Formula, System, Method, Result
gaseous InH2(NEtMe)⁺, "doublet, cation of: (ethylmethylamido)dihydridoindium", ωB97X-D3(BJ), In–H interatomic distance (central atom to ligand) 1.681 angstrom; internuclear separation R(In–N) 2.234 angstrom; H-In-H bond angle 150 °; angle subtended at In by H and N 105 °
gaseous InH2(NMe2)⁻, "doublet, anion of: (dimethylamido)dihydridoindium", ωB97X-D3(BJ), In–H interatomic distance (central atom to ligand) 1.786 angstrom; internuclear separation R(In–N) 2.134 angstrom; H-In-H bond angle 115 °; angle subtended at In by H and N 105 °
gaseous InH2(NH3)⁺, "singlet, cation of: amminedihydridoindium", ωB97X-D3(BJ), In–H interatomic distance (central atom to ligand) 1.673 angstrom; internuclear separation R(In–N) 2.308 angstrom; H-In-H bond angle 156 °; angle subtended at In by H and N 102 °
gaseous InH2Cl, -, PBE0-D3(BJ), "R(In-H), central atom-ligand 1.706 angstrom; R(In-Cl), central atom-ligand 2.345 angstrom; intrinsic atomic orbital charge on the central In 0.76 e; Q_Bader of the central In 1.26 e"
gaseous InH(NEt2)⁺, "singlet, cation of: (diethylamido)hydridoindium", ωB97X-D3(BJ), In–H interatomic distance (central atom to ligand) 1.648 angstrom; internuclear separation R(In–N) 1.929 angstrom; angle subtended at In by H and N 180 °
gaseous InH2I, -, PBE0-D3(BJ), "R(In-H), central atom-ligand 1.709 angstrom; R(In-I), central atom-ligand 2.674 angstrom; intrinsic atomic orbital charge on the central In 0.58 e; Q_Bader of the central In 1.13 e"
gaseous InH3(NMe3), -, PBE0-D3(BJ), "R(In-H), central atom-ligand 1.740 angstrom; R(In-N), central atom-ligand 2.382 angstrom; intrinsic atomic orbital charge on the central In 0.39 e; Q_Bader of the central In 1.13 e"
gaseous InH3(AsH3), name: (arsine)trihydridoindium, ωB97X-D3(BJ), In–H interatomic distance (central atom to ligand) 1.727 angstrom; internuclear separation R(In–As) 2.801 angstrom; angle subtended at In by As and H 96 °; H-In-H bond angle 119 °
gaseous [InH2(OH)]2, -, PBE0-D3(BJ), "R(In-H), central atom-ligand 1.713 angstrom; R(In-O), central atom-ligand 2.164 angstrom; intrinsic atomic orbital charge on the central In 0.82 e; Q_Bader of the central In 1.39 e; distance between the two central atoms 3.341 angstrom"
gaseous InH2(NiPr2), name: (diisopropylamido)dihydridoindium, ωB97X-D3(BJ), In–H interatomic distance (central atom to ligand) 1.713 angstrom; internuclear separation R(In–N) 2.011 angstrom; H-In-H bond angle 127 °; smallest angle subtended at indium by its hydrogen and nitrogen neighbours 113 °; widest H–In–N angle 120 °
gaseous InHBr2⁺, "doublet, cation of: dibromohydridoindium", ωB97X-D3(BJ), internuclear separation R(In–H) 1.659 angstrom; In–Br interatomic distance (central atom to ligand) 2.488 angstrom; Br-In-Br bond angle 72 °; angle subtended at In by Br and H 144 °
gaseous InHMe2⁻, "doublet, anion of: hydridodimethylindium", ωB97X-D3(BJ), In–H interatomic distance (central atom to ligand) 1.800 angstrom; In–C interatomic distance (central atom to ligand) 2.228 angstrom; C-In-C bond angle 108 °; angle subtended at In by C and H 110 °
gaseous InH2(NMe3), name: dihydrido(trimethylamine)indium, ωB97X-D3(BJ), In–H interatomic distance (central atom to ligand) 1.760 angstrom; internuclear separation R(In–N) 2.385 angstrom; H-In-H bond angle 119 °; angle subtended at In by H and N 94 °
gaseous InH2(PH3), name: dihydrido(phosphine)indium, ωB97X-D3(BJ), In–H interatomic distance (central atom to ligand) 1.742 angstrom; internuclear separation R(In–P) 2.724 angstrom; H-In-H bond angle 121 °; angle subtended at In by H and P 96 °
gaseous [InH2(NEt2)]2, -, PBE0-D3(BJ), "R(In-H), central atom-ligand 1.724 angstrom; R(In-N), central atom-ligand 2.230 angstrom; intrinsic atomic orbital charge on the central In 0.60 e; Q_Bader of the central In 1.28 e; distance between the two central atoms 3.254 angstrom"
gaseous InH2(OMe)⁺, "doublet, cation of: dihydrido(methoxo)indium", ωB97X-D3(BJ), In–H interatomic distance (central atom to ligand) 1.667 angstrom; internuclear separation R(In–O) 2.267 angstrom; H-In-H bond angle 163 °; angle subtended at In by H and O 98 °
gas-phase ligand exchange between InCl3 and AlH(CH3)2 to form InHCl2 and Al(CH3)2Cl, -, ωB97X-D3(BJ), r(In–H) for the bond formed in the first product 1.69 angstrom; Mayer bond order of the new In-H bond in the first product 0.95; Hirshfeld stockholder charge on the first product's indium atom 0.62 e; newly formed Al–Cl bond distance in product 2 2.11 angstrom; Al–Cl Mayer bond order in the second product (new bond) 1.14; Hirshfeld atomic charge of Al in the second reaction product 0.58 e
gaseous InH, name: indium monohydride, ωB97X-D3(BJ), internuclear separation R(In–H) 1.838 angstrom
gaseous InHBr⁻, "singlet, anion of: bromohydridoindium", ωB97X-D3(BJ), internuclear separation R(In–H) 1.878 angstrom; internuclear separation R(In–Br) 2.716 angstrom; angle subtended at In by Br and H 93 °
gaseous [InHCl2]2, -, PBE0-D3(BJ), "R(In-H), central atom-ligand 1.692 angstrom; d_min(In-Cl), central atom to ligand 2.313 angstrom; max. In-Cl bond length (central atom to ligand) 2.526 angstrom; intrinsic atomic orbital charge on the central In 0.84 e; Q_Bader of the central In 1.46 e; distance between the two central atoms 3.647 angstrom"
gaseous InH(OEt)⁻, "singlet, anion of: ethoxohydridoindium", ωB97X-D3(BJ), In–H interatomic distance (central atom to ligand) 1.909 angstrom; internuclear separation R(In–O) 2.123 angstrom; angle subtended at In by H and O 93 °
gaseous InHEt2⁻, "doublet, anion of: diethylhydridoindium", ωB97X-D3(BJ), In–H interatomic distance (central atom to ligand) 1.803 angstrom; In–C interatomic distance (central atom to ligand) 2.229 angstrom; C-In-C bond angle 107 °; smallest angle subtended at indium by its carbon and hydrogen neighbours 109 °; widest C–In–H angle 111 °
gaseous InHF2⁺, "doublet, rearranged, cation of: difluorohydridoindium", ωB97X-D3(BJ), internuclear separation R(In–H) 3.009 angstrom; shortest In–F distance 1.913 angstrom
gaseous InHCl, name: chlorohydridoindium, ωB97X-D3(BJ), internuclear separation R(In–H) 1.758 angstrom; internuclear separation R(In–Cl) 2.350 angstrom; angle subtended at In by Cl and H 115 °